Calculated properties

- U2NiGe2 in C2/m: DFT-r2SCAN formation energy -0.4 eV/atom
- Ba2InTaO6 in Fm-3m: DFT-r2SCAN formation energy -3.0 eV/atom
- Ba4CaCu2O6(CO3) in Cmm2, #35: r²SCAN+U+rVV10 formation energy -2.4 eV/atom
- HgCd2S3 in Cc, #9: r²SCAN+rVV10 formation energy -0.6 eV/atom
- Ag6Zn7 in I4/mmm, #139: DFT-r2SCAN formation energy 0.0 eV/atom
- RbAg2PO4 in I-42m, #121: DFT-r2SCAN formation energy -1.6 eV/atom
- Zr3S4 in Cmmm, #65: DFT-r2SCAN formation energy -1.8 eV/atom
- HoScOs in P-62m, #189: DFT-r2SCAN formation energy -0.4 eV/atom
- AgCdAlTe3 in I-42d, #122: r²SCAN+rVV10 formation energy -0.4 eV/atom
- MgAl2SiN4 in Pmn2_1, #31: r²SCAN+rVV10 formation energy -1.5 eV/atom
- SrCa(O2)2 in C2: r²SCANh formation energy -2.1 eV/atom
- Ca4Se3 in R-3m, #166: DFT-r2SCAN formation energy -1.9 eV/atom
- NaBiO3 in Pnma: r²SCAN+rVV10 formation energy -1.3 eV/atom
- K2PtAs2 in Cmcm: DFT-HSE06 formation energy -0.6 eV/atom
- Cu3PS4 in Pmn21: DFT-r2SCAN formation energy -0.4 eV/atom
- MgAgSb in I-4c2: DFT-r2SCAN formation energy -0.3 eV/atom
- Mo2Si in P-31m, #162: DFT-r2SCAN formation energy 0.3 eV/atom
- InSb(P2O7)2 in Pna21: DFT-r2SCAN formation energy -2.2 eV/atom
- Zr5Si2Bi in I4/mcm, #140: DFT-r2SCAN formation energy -0.8 eV/atom
- Ti3P-type Nb3Si in P4_2/n, #86: DFT-r2SCAN formation energy -0.5 eV/atom
- BiMnVO5 in P-1, #2: r²SCAN+U formation energy -2.1 eV/atom
- CaAl2O4 in P2_1, #4: HSEsol formation energy -3.2 eV/atom; vs observed: CaAl2O4 (P21/c): formation enthalpy -2327 kJ/mol (298 K)
- Cu3HgI3 in C2/m: r²SCAN+rVV10 formation energy -0.1 eV/atom
- CdGa4Sb4S in Cm, #8: r²SCAN+rVV10 formation energy -0.3 eV/atom
- Ti3MoAl2 in P-3m1, #164: DFT-r2SCAN formation energy -0.4 eV/atom
- SmIrSb in Pnma: DFT-r2SCAN formation energy -1.0 eV/atom
- Th3Cd2C in Cmmm, #65: DFT-r2SCAN formation energy -0.3 eV/atom
- YCrB4 in Pbam, #55, ISPIN = 1: DFT-r2SCAN formation energy -0.7 eV/atom
- Sr3Sc4O9 in R3, #146: DFT-HSE06 formation energy -3.4 eV/atom
- Y7In3N2 in I4/mmm: DFT-PBEsol formation energy -1.0 eV/atom
- Ni5Ge in Cmme, #67: DFT-r2SCAN formation energy -0.1 eV/atom
- Ca3CdSn3 in C2/m, #12: DFT-r2SCAN formation energy -0.7 eV/atom